First-principles data

The reaction MoCl5 → MoCl4* + Cl* on clean (111) surface of iridium (1.02 nm² surface unit cell) was studied in RPBE//r²SCAN+rVV10 (remark: not checked against measurements), where its ΔE, separated reactants → adsorbed products equals -1.38 eV.
Within ωB97M-V//PBE0-D3(BJ), the gas-phase reaction TiCp2Cl2 + H2 → TiCpHCl2 + CpH (remark: not checked against measurements) is found to have an enthalpy of activation, ΔH‡, at T = 298 K for a single step, with separated reactants as the zero of enthalpy of 192.1 kJ mol⁻¹, a single-step Gibbs energy of the transition state relative to separated reactants at 298 K and 1 bar of 223 kJ mol⁻¹, a single-step Gibbs energy of the transition state relative to separated reactants at 500 K and 1 bar of 246 kJ mol⁻¹ and a single-step Gibbs energy of the transition state relative to separated reactants at 700 K and 1 bar of 269 kJ mol⁻¹.
An ordered monolayer of the phosphonic acid C11H25O4P (R-PO(OH)2 → RPO3H* + H*, R = 11-hydroxyundecyl, H* on a surface anion) on clean α-Al2O3(0001) surface (3.41 × 10¹⁴ molecules/cm², 2 per cell) was studied in BEEF-vdW on rev-vdW-DF2 geometries (remark: this kind of calculation missed its lab check; such changes were mostly too negative; protons moved, so the layer isn't quite the equation's product; includes a rearrangement of the surface), where its WF shift vs. uncoated substrate (flat-band vacuum-level step) equals 0.44 eV.
Within HSE, a single N-for-O substitution in an amorphous oxide with cation composition In:Ga:Zn = 2:1:1 (where the host O had one 1.97 Å bond to Zn and three bonds to In of 2.16, 2.18 and 2.26 Å) (remark: a learned potential made the glass; not checked against measurements, and a related check on crystals missed; a single hole may be bound too weakly; one site in one model) is found to have an effective correlation energy U_eff of 0.04 eV.
Within B2GP-PLYP-D3(BJ)//ωB97X-D3(BJ), the gas-phase DI process e⁻ + Ru(O2CH)2 → 2e⁻ + Ru(O2CH)⁺ + O2CH (remark: not checked against measurements) is found to have a 0 K thermochemical limit for the reaction of 12.45 eV.
Within HSE06 (partly with r²SCAN force constants) + T-matrix and Boltzmann transport, a substitutional germanium impurity at the beryllium site in alpha-beryllium oxide (neutral defects, 1 × 10²⁰ cm⁻³, 300 K, RTA) (remark: the same calculation in r2SCAN missed its lab check) is found to have a phonon frequency at 50% cumulative lattice thermal conductivity of 11 THz and a phonon mean-free-path threshold below which 50% of heat conduction occurs of 30 nm.
Within r²SCAN+rVV10, the reaction N-SiH2Cl* + H → N-SiHCl* + H2 (hydrogen abstraction by a radical; following N-H* + SiH2Cl2 → N-SiH2Cl* + HCl; the grafted Si is bonded to one NH of the surface) on β-Si3N4(0001) bearing 6.0 NH2 groups and 6.0 NH groups per nm² (surface cell area 1.50 nm²) is found to have a QTAIM (Bader) charge of the reacting Si atom at the transition state of 2.92 e.
an O vacancy in amorphous In-Ga oxide (In:Ga = 3:1) (180-atom sample no. 1) was studied in HSE (remark: a learned potential made the glass; not checked against measurements; the RPA puts such levels lower in energy; corrected for the glass's own relaxation), where its thermodynamic (+2/0) level measured downwards from the conduction band minimum, with the site optimized separately for each charge state equals -0.42 eV.
ZnO (P63mc) with Ge on 2.78% of the Zn sites (1.2×10²¹ cm⁻³) (periodic array of neutral dopants, at the undoped r2SCAN lattice) was studied in r²SCAN (remark: the same calculation in HSE06 missed its lab check), where its relative change in optical effective mass due to spin-orbit coupling for the undoped host with rigid bands at the same electron density equals 0.0 %.
Within r²SCAN+rVV10, the etch step H(g) → H (on its neighbour Ge), with the surface's Si-Ge parted (the first reaction of H• near the Si-Ge back bond of (*Ge)2(*SiH)SiH; Ge in place of two of the site's Si neighbours) on Si(100)(2×1)-H, one H atop each dimer atom (surface unit cell of 1.18 nm²) is found to have a bond distance of the new Ge–H bond in the final state of 1.56 angstrom.
One Xe atom in FSG dielectric (SiOF) with [F] = 7 at.% (Si36F8O68) was studied in PBE0-D3(BJ) on r²SCAN+rVV10 geometries (remark: not checked against measurements; the glass is a bond-switching model), where its median E_a for permeation (highest transition state on the easiest route through the glass vs. the free gas, n = 5 cells) equals 1.47 eV and its median of E_TS − E_min for diffusion over 5 cells (TS: highest point of the easiest path through the glass, min: lowest-energy site) equals 1.69 eV.
W solute at the (10-11)[1-210] symmetrical tilt grain boundary in hcp Ru (A = 0.66 nm² per solute) was studied in GGA-PBEsol (remark: the same calculation in r2SCAN missed its lab check), where its E_seg,min (from a bulk Ru substitutional site, negative if bound) equals -0.24 eV.
Ge-substituted wurtzite Al0.67Sc0.33N (cation-site fraction 18.8%) with compensating cation vacancies (cation-site fraction 6.25%) (stress-free, one Al20Sc16Ge9N48 SQS, homogeneous ferroelectric reversal along the path through the layered-hexagonal nonpolar reference) was studied in r²SCAN (remark: not checked against measurements), where its barrier height for polarization switching equals 131.7 meV per formula unit, its ΔE between final and initial polarization states, E_final − E_initial, with dopants kept on their original sites equals 5.6 meV per formula unit and its half the switched polarization along c equals 103.4 μC cm⁻².
Within ωB97M-V//ωB97X-D3(BJ), gaseous BMe2 (name: dimethylboron) is found to have a B 2p contribution to the orbital from which the electron is removed in vertical ionisation of 57 %, a B 2s contribution to the orbital from which the electron is removed in vertical ionisation of 15 %, a H 1s contribution to the orbital from which the electron is removed in vertical ionisation of 14 %, a C 2p contribution to the orbital from which the electron is removed in vertical ionisation of 4 %, a hole-orbital weight outside the occupied free-atom shells (vertical ionization) of 8 % and a root-mean-square orbital radius r_rms of the electron removed by vertical ionization of 1.6 angstrom.
A Ga atom (bonded to 4 O; 3.35 Å from the defect) at an O vacancy holding one H (charge -1; as H on metal; the missing O was bonded to 1 In, 1 Ga and 2 Zn; nearest metals Zn at 1.9 Å, Ga at 1.9 Å, Zn at 2.4 Å, In at 3.2 Å and Ga at 3.4 Å) in amorphous mixed oxide of indium, gallium and zinc in the atomic proportions 3:1:2 was studied in LAK on r²SCAN geometries (remark: such values missed their lab check; a learned potential made the glass; it may ionize in a larger cell; metals trap two of the electrons, and in HSE06 such forms are almost never as stable as charge +1), where its NQCC C_Q for Ga-71 equals -14.6 MHz.
An O atom (bonded to 3 In and 1 Zn; 3.21 Å from the defect) at an O vacancy holding two H (charge +2; as one H on metal and a hydroxyl; the missing O was bonded to 2 In and 1 Ga; nearest metals Ga at 1.8 Å, In at 2.3 Å, In at 2.4 Å, Ga at 3.2 Å and In at 3.4 Å) in InGaZnO4 in a low-density amorphous state at 5.24 g/cm³ was studied in HSE06 on r²SCAN geometries (remark: such values missed their lab check; a learned potential made the glass; the sign means little, as η is near 1), where its electric quadrupole coupling constant C_Q of the O-17 nucleus equals -2.58 MHz.
a shorted capacitor of polar (Pca21) Hf0.5Zr0.5O2 (001) between Mo(110) electrodes (8 cation planes thick, ordered alloy, bcc Mo strained to fit the film, abrupt single-domain model, polarization counted from cubic fluorite, with Al in place of all the outermost cations and 1/2 O removed for each outermost cation at its top interface, polarized away from the top interface) was studied in PBEsol on r²SCAN+rVV10 geometries (remark: not checked against measurements), where its electric field across the film thickness (negative when opposing the polarisation) equals -6.8 MV/cm.
The reaction Hf(NEtMe)4 → Hf(NEtMe)3* + NEtMe* (Hf(NEtMe)4 = tetrakis(ethylmethylamido)hafnium) at a full inhibitor layer of acetylacetone (enol) (bound by Hacac → C5H7O2* + ½ H2; 2.7 per nm²), less one molecule per cell, on clean (111) surface of copper (1.48 nm² supercell, gas pressure 10 Pa) was studied in transition-state theory on rev-vdW-DF2//r²SCAN+rVV10 (remark: not checked against measurements; an unconfirmed saddle; the inhibitors move aside, over an unknown barrier; the product can fall back, so it assumes a further step that takes 1 s; with estimated vibrations), where its base-10 logarithm of the per-site net rate in s⁻¹ at 150 °C, assuming no competing reactions equals -25.0, its base-10 logarithm of the per-site net rate in s⁻¹ at 250 °C, assuming no competing reactions equals -23.4 and its base-10 logarithm of the per-site net rate in s⁻¹ at 350 °C, assuming no competing reactions equals -22.3.
Within r²SCAN-D4//ωB97X-D3(BJ), the gas-phase dissociative ionization e⁻ + IrCp(thf) → IrCp⁺ + THF + 2 e⁻ (thf: tetrahydrofuran) (remark: not checked against measurements; a ground state's spin is unsure) is found to have a 0 K thermochemical limit for the reaction of 7.83 eV.
A vacancy of Ge next to a vacancy of O in rutile GeO2 (P42/mnm) (in its lowest form at each charge) was studied in HSE (remark: not checked against measurements), where its relaxation volume ΔV_rel of the -2 charge state, Fermi energy at the valence band edge equals 7.0 Å3, its relaxation volume (charge state -2, electron reservoir at the CBM) equals -9.9 Å3, its strain derivative of the defect formation energy, dE_f/dε, for biaxial tension in the (001) plane, q = -2, E_F at the VBM equals -213 meV/% and its dE^f/dε under [100] uniaxial tension, charge state -2, E_F = E_V equals -59 meV/%.
O on C's site in C (Fd-3m) (charge -1, spin 1/2, about Cs symmetry, nucleus: C with 4 C at 1.53 to 1.55 Å, 2.32 Å from the atom with the most spin, mean of 2 alike) was studied in PBEsol on HSE06 geometries, where its isotropic ¹³C hyperfine coupling constant equals 31.9 MHz, its ¹³C anisotropic hyperfine parameter b (A∥ = a + 2b) equals 2.71 MHz and its spin density integrated over the atom's Voronoi cell equals 0.026 electrons.
The reaction O-HfCl3* + H2O → O-HfCl2(OH)* + HCl (co-reactant's ligand exchange; following O-H* + HfCl4 → O-HfCl3* + HCl; the grafted Hf is bonded to two O and one OH of the surface) on OH-terminated amorphous Ta2O5 (4.7 OH/nm²) (surface cell area 1.27 nm²) was studied in transition-state theory on rev-vdW-DF2//r²SCAN+rVV10 (remark: r2SCAN+rVV10 missed its lab check on barriers; a lower path may exist; one patch of a glass that a learned potential made; other bonds change too; the barrier may be largely the molecule's release from another site; the products lie above the transition state), where its log10[k(300 °C)/s⁻¹], starting from the adsorbed state equals 6.4 and its log10[k(400 °C)/s⁻¹], starting from the adsorbed state equals 7.3.
An O atom (neighbours Ga at 1.83 Å (which has 4 O), Zn at 1.91 Å (2 O), Zn at 1.95 Å (4 O); 3.79 Å from the defect) at an O vacancy holding one H (charge 0; as H on metal; the missing O was bonded to 4 Zn; nearest metals Zn at 1.7 Å, Zn at 2.1 Å, Zn at 2.2 Å, Zn at 2.7 Å and Ga at 3.2 Å) in amorphous oxide of Ga and Zn in the atomic ratio 1:5 was studied in LAK on r²SCAN geometries (remark: a learned potential made the glass; it may ionize in a larger cell; this form is never the stable one in HSE06), where its s-orbital spin population in the atom's PAW sphere equals 0.008 electrons and its α minus β p-electron population in the atom's PAW sphere equals 0.031 electrons.
An In atom (neighbours O at 2.03, 2.04, 2.09 and 2.15 Å; nearest metal In at 3.22 Å; 2.35 Å from the defect) at an O vacancy (charge +1; the missing O was bonded to 2 In and 2 Zn; nearest metals Zn at 1.7 Å, In at 2.1 Å, Zn at 2.3 Å, In at 2.4 Å and In at 3.8 Å) in amorphous mixed oxide of indium, gallium and zinc in the atomic proportions 3:1:1 was studied in LAK on r²SCAN geometries (remark: a learned potential made the glass; it may ionize in a larger cell; this form is never the stable one in HSE06), where its s-orbital spin population in the atom's PAW sphere equals 0.002 electrons, its α minus β p-electron population in the atom's PAW sphere equals -0.002 electrons and its on-site d spin population (PAW sphere) equals 0.000 electrons.
Within r²SCAN+rVV10, a single Au adatom on free-standing pristine monolayer 1H-WSe2 under 4% biaxial tensile strain (at the saddle point for penetration through the sheet) is found to have an absolute out-of-plane displacement from the sheet mid-plane of 2.08 angstrom, a QTAIM charge of Au of -0.08 e, a Hirshfeld magnetic moment of Au of 0.02 μB, a total magnetic moment of 1 μB, a nearest-neighbor Au–Se distance of 2.38 angstrom and a nearest-neighbor Au–W distance of 2.61 angstrom.
Within optB88-vdW//rev-vdW-DF2, CHCO* dissociation to CHC* + O* at the (110) surface of tungsten (remark: the same calculation in rev-vdW-DF2 missed its lab check) is found to have a forward activation barrier from the adsorbed reactant of 0.76 eV.
the gas-phase reaction HfI4 + cyclo[CH2SiH2CH2SiH2] → Hf(CH2SiH2CH2SiH2I)I3 (second reactant: a molecular model of a carbosilane ring of two Si; surface modeled: a low-k organosilicate) was studied in transition-state theory with Eckart tunneling on PBE0-D3(BJ)//ωB97X-D3(BJ) (remark: not checked against measurements; another of the model's groups binds in the highest saddle, which may lie too low), where its log10 rate constant (cm3 molecule-1 s-1, 100 °C, high-P limit) equals -26.4, its log10 rate constant (cm3 molecule-1 s-1, 200 °C, high-P limit) equals -24.1, its log10 rate constant (cm3 molecule-1 s-1, 300 °C, high-P limit) equals -22.5 and its log10 rate constant (cm3 molecule-1 s-1, 400 °C, high-P limit) equals -21.4.
Within r²SCAN, As substituting for Mo at the (112) coherent twin boundary in molybdenum (Im-3m) is found to have a QTAIM charge of As in the site adjacent to the fault plane of -0.85 e, a nearest-neighbour distance of As at the site closest to the fault plane of 2.736 angstrom, a net atomic charge of As from Bader analysis, far from the fault of -0.84 e, an As nearest-neighbour distance far from the fault plane of 2.741 angstrom and a ΔV_rel at a site remote from the fault plane of -1.4 Å3.
Within LDA, Be-substituted polar orthorhombic Hf0.5Zr0.5O2 with Be on 6.25% of cation sites and 3.12% of the O sites vacant to compensate it (zero external stress, one Hf15Zr15Be2O62 SQS supercell, one domain, index 1 for the long axis and 3 for the polar axis, pointing along P relative to fluorite) (remark: not checked against measurements) is found to have a piezoelectric tensor component e33 of -0.58 C/m², a piezoelectric tensor component e31 of -0.35 C/m², a piezoelectric tensor component e32 of -0.86 C/m², a piezoelectric tensor component e15 of 0.12 C/m² and a piezoelectric tensor component e24 of 0.86 C/m².
Within r²SCAN+rVV10 with PBEsol's Born charges and ε∞, rutile TiO2 with 2 Ga_Ti and 1 V_O per 8-f.u. cell (pseudomorphic (101) film on IrO2, lowest-energy arrangement identified, space group P1, parent rutile axes, single-domain constant-strain response at 0 K) (remark: this method missed its lab check; for one orientation of the dopants; r2SCAN+rVV10 missed a lab check of how strain shifts anatase's soft mode; undoped rutile TiO2 comes out much too soft) is found to have an electric-field-induced polarisation at 1 MV/cm along the softer of the two film-normal directions of 7.04 μC cm⁻² and a stored energy density at an out-of-plane field of 1 MV/cm in the softer direction of 3.59 J/cm³.
Within r²SCAN + Kubo-Greenwood on PBEsol geometries, anti-site disordering in niobium trialuminide (I4/mmm) (Strukturbericht D022, LRO S = 0.89 vs. 1 for complete order and 0 for random site occupancy, directional average without thermal displacements) (remark: not checked against measurements; the true value may be far higher, owing to localization; the host has few or slow carriers, so it may be off severalfold) is found to have a residual electrical resistivity of 366 micro-ohm cm.
Cu interstitial in amorphous SiOCN with an H content of 11% (in the +1 charge state, mean over the most stable site of each cell) was studied in r²SCAN (remark: this method missed its lab check; the glass is a bond-switching model), where its nearest-neighbor distance of Cu equals 1.94 angstrom.